First-principles data

formula & theory & relative energy (starting structure = 0) [eV] \\
\hline
Si: silicon with 3 As added and 4 Si removed, in charge state +1, structure 1455d5 & DFT-r2SCAN & -0.70 \\